Calculated properties

Y4CGe2 (I4/mmm); SevenNet-l3i5 (machine-learned potential); shear modulus (Hill average) 36.85 GPa; Young's modulus (Hill average) 94.45 GPa; elastic constant C11 155.2 GPa; elastic constant C12 24.73 GPa; elastic constant C13 34.80 GPa; elastic constant C33 149.0 GPa
Rh2Cu3 (R-3m); PET-OMat-S (machine-learned potential); shear modulus (Hill average) 80.06 GPa; Young's modulus (Hill average) 208.6 GPa; elastic constant C11 320.4 GPa; elastic constant C12 123.3 GPa; elastic constant C13 102.9 GPa; elastic constant C33 291.6 GPa